Calculated properties

an extra Sr atom in amorphous Ta2O5, charge +2, mean over cells' lowest sites / r²SCAN (remark: this method missed its lab check; a learned potential made the glass) / d$_{min}$(Sr–X), X = any neighbouring atom 2.45 angstrom